We ran DFT (r2SCAN) on Ni₃AlO₆ (P3̄m1) and found that its width of the photon-energy interval showing hyperbolic behaviour is 0.00 eV, its chroma C* is 5, its L* is 60, its CIELAB a* is -5, its b* value is 1 and its lowest of the three principal plasma energies is 0.21 eV.

We ran DFT (r2SCAN) on Zr₃NbC₄ (R3̄m) and found that its width of the photon-energy interval showing hyperbolic behaviour is 0.00 eV, its chroma C* is 0.0, its L* is 70, its CIELAB a* is 0.00, its b* value is 0.0 and its lowest of the three principal plasma energies is 4.08 eV.

When Sc₄CoGe₈ (Pmm2) is calculated with DFT (r2SCAN), the width of the photon-energy interval showing hyperbolic behaviour is 0.00 eV, the chroma C* is 1, the L* is 77, the CIELAB a* is 1, the b* value is -1 and the lowest of the three principal plasma energies is 2.22 eV.

We ran DFT (r2SCAN) on La4Ge2Bi (I-42d) and found that its width of the photon-energy interval showing hyperbolic behaviour is 0.00 eV, its chroma C* is 2, its L* is 70, its CIELAB a* is 0.00, its b* value is -2 and its lowest of the three principal plasma energies is 1.24 eV.

When Sc2CO (R-3m) is calculated with DFT (r2SCAN), the width of the photon-energy interval showing hyperbolic behaviour is 0.00 eV, the chroma C* is 3, the L* is 65, the CIELAB a* is -3, the b* value is 1 and the planar-surface α_s is 66 %.

We ran r²SCAN+rVV10 on Sn₄Se₄Br (P3̄m1) and found that its width of the photon-energy interval showing hyperbolic behaviour is 0.00 eV, its chroma C* is 6, its L* is 68, its CIELAB a* is 3, its b* value is -5 and its lowest of the three principal plasma energies is 2.11 eV.

We ran DFT (r2SCAN) on PrFeCo4 (P-6m2) and found that its width of the photon-energy interval showing hyperbolic behaviour is 0.00 eV, its chroma C* is 1, its L* is 82, its CIELAB a* is -1, its b* value is 1 and its lowest of the three principal plasma energies is 3.32 eV.

We ran DFT (r2SCAN) on Hf₄CN₃ (R3̄m) and found that its width of the photon-energy interval showing hyperbolic behaviour is 0.00 eV, its chroma C* is 44, its L* is 92, its CIELAB a* is -7, its b* value is 44 and its lowest of the three principal plasma energies is 6.33 eV.